Calculated properties

| compound | space group | functional | energy relative to the composition-weighted average of YScTa2Ir4Sb4 and YScTa2Ir4P4 in their Pm forms [meV atom⁻¹] |
|---|---|---|---|
| YScTa2Ir4Sb2P2 | #6 | HSE06 | 41.01 |